DFT results

crystal  symmetry  case  observed  theory  remark  result
Cu2MnSnO4  I-42m  -  -  LDA  -  maximum spin magnetic moment on a single atom 3.936 μ_B
KMg₂Ga  F4̄3m  -  -  PBEsol  -  softest optical mode frequency at q = 0 (negative if unstable) 85.43 cm^-1
zinc blende CdTe  -  under uniaxial strain of +0.5% in the [111] direction  -  r2SCAN+D3(BJ)  -  E(ε) − E(0) 0.105 meV atom⁻¹; tension-positive uniaxial stress 0.266 GPa
SnGe₃Se₃Te  Pm  -  -  LDA  doubtful  conduction-band effective mass 0.34 mₑ
SiWO5  Pmmm  at 8 GPa  -  PBEsol  -  electronic density of states near the Fermi level (within about 0.4 eV) 0.287 states/eV per atom
Hf2RuNiSi2  R-3m  at 6 GPa  -  LDA  -  electronic density of states near the Fermi level (within about 0.2 eV) 0.287 states/eV per atom
Li₂H₆SeSO₁₀  P1  -  -  MACE-MPA-0 (machine-learned potential)  -  heat of formation -1.39 eV atom⁻¹
TiSn2SiO8  P-1  -  -  LDA+U  -  calculated E_gap 2.17 eV
cubic VN  -  -  -  PBE  without LO-TO splitting  maximum zone-center phonon frequency (no LO-TO splitting) 362 cm^-1
Zn₃CdSn₂O₈  Pm  under uniaxial strain of -2.4% in the [001] direction  -  PBEsol  -  harmonic mean of the directional hole effective masses 1.350 mₑ; E(ε) − E(0) 2.756 meV atom⁻¹; tension-positive uniaxial stress -3.037 GPa
EuRhPdAl9  P-6m2  -  -  SevenNet-l3i5 (machine-learned potential)  -  G_H 21.30 GPa; aggregate Young's modulus Y (VRH) 58.69 GPa; C11 130.0 GPa; C12 93.02 GPa; C13 66.78 GPa; C33 73.64 GPa
In₄PAsSb₂  Pmm2  -  -  PET-OMat-S (machine-learned potential)  -  Debye temperature derived from elastic moduli 211.9 K
Pb₂InNbO₆  Amm2  -  -  MACE-MPA-0 (machine-learned potential)  -  mean atomic volume 15.2 Å^3/atom
InAlPAs  R3m  -  -  AM05  -  harmonic mean of the directional hole effective masses 0.156 mₑ
1T-HfSe2  P-3m1  -  -  LDA  without LO-TO splitting  maximum zone-center phonon frequency (no LO-TO splitting) 219 cm^-1
RuCo  Pm  -  -  RPBE  doubtful: it includes the strain energy of another functional's geometry  heat of formation 0.21 eV atom⁻¹
Ag₂V₃S₆Te  P6̄2m  under uniaxial strain of +2.4% in the [11̄00] direction  -  vdW-DF  -  electronic density of states near the Fermi level (within about 0.4 eV) 0.478 states/eV per atom
Sn2HfTiO6  P4/mmm  -  -  HSE06  -  calculated E_gap 2.18 eV
Ga2S3  R-3c  +1.2% biaxial strain in the (0001) plane  unstrained Ga2S3 (Cc): band gap = 3.2 eV  HSE06  -  calculated direct gap E_g,dir 1.373 eV
ordered HfS₀.₅Se₁.₅  P3m1  -  -  rev-vdW-DF2  -  harmonic mean of the directional hole effective masses 0.251 mₑ
1T-PtSe2  P-3m1  -  -  rev-vdW-DF2  without LO-TO splitting  maximum zone-center phonon frequency (no LO-TO splitting) 213 cm^-1
WReS₄  P6̄m2  pressurized to 3 GPa  -  rev-vdW-DF2  -  electronic density of states near the Fermi level (within about 0.2 eV) 0.557 states/eV per atom; maximum spin magnetic moment on a single atom 0.000 μ_B
Pb₄S₂TeSe  Pm  -  -  rVV10  without LO-TO splitting  maximum zone-center phonon frequency (no LO-TO splitting) 212 cm^-1
Sc₄CuAgAl₂  P4/mmm  biaxial ε_∥ = -1%, (001) plane  -  LDA  -  mean atomic volume 18.0 Å^3/atom
MgPt  P2₁3  -  -  PBE  -  mean atomic volume 16.7 Å^3/atom
Sc₂Nb₂AuCu  Cm  -  -  PBEsol  -  heat of formation -0.13 eV atom⁻¹
Cd₄GeSiO₈  I4̄  -  -  PBEsol  -  mean atomic volume 14.0 Å^3/atom
CoCu  Cmmm  -  -  vdW-DF-cx  -  electronic density of states near the Fermi level (within about 0.2 eV) 1.026 states/eV per atom; mean magnitude of the group velocity on the Fermi surface 3.131 10⁵ m/s; spin polarisation near the Fermi level -67.16 %; maximum spin magnetic moment on a single atom 1.589 μ_B
rock salt TiN  Fm3̄m  pressurized to 12 GPa  TiN (Fm-3m) at ambient pressure: plasma energy = 7 eV  PBE  -  electronic density of states near the Fermi level (within about 0.2 eV) 0.385 states/eV per atom; mean magnitude of the group velocity on the Fermi surface 7.583 10⁵ m/s; Drude plasma energy ħω_p averaged over directions 8.132 eV; ρ × λ (directional average) 5.817 10⁻¹⁶ Ω m²
Tl₂MgZnH₆  Fm3̄m  biaxial ε_∥ = +1.6%, (110) plane  -  PBE  doubtful  harmonic mean of the directional hole effective masses 0.668 mₑ
Ta₂NbMoP₄  P3m1  biaxial ε_∥ = +1.5%, (0001) plane  -  r²SCAN  -  electronic density of states near the Fermi level (within about 0.2 eV) 0.285 states/eV per atom; E(ε) − E(0) 6.274 meV atom⁻¹; mean in-plane stress σ_∥ (positive = tensile) 4.554 GPa
perovskite KMgF3  Pm-3m  +3% uniaxial strain along [110]  -  PBEsol  -  E(ε) − E(0) 3.549 meV atom⁻¹; tension-positive uniaxial stress 3.293 GPa